formula	system	theory	remark	result
adsorbed titanium cluster of 4 atoms on clean TiN(100)	lowest heaped or upright form	r²SCAN+rVV10	-	shortest Ti-Ti bond length in the cluster 2.55 Å; distance to the nearest surface N atom 1.97 Å; cluster charge by Bader (QTAIM) partitioning 1.10 e; sum of the Hirshfeld spin moments of the cluster atoms 6.5 μ_B; E_adh, frozen free-cluster reference (positive = bound) 7.25 eV
Ti_3 on the (101) face of α-cristobalite SiO2, single silanol number 4.9 OH/nm²	lowest flat-lying form	r²SCAN+rVV10	the flat form isn't level	shortest Ti-Ti bond length in the cluster 2.51 Å; distance to the nearest surface O atom 2.02 Å; cluster charge by Bader (QTAIM) partitioning 1.41 e; sum of the Hirshfeld spin moments of the cluster atoms 2.0 μ_B; E_adh, frozen free-cluster reference (positive = bound) 3.40 eV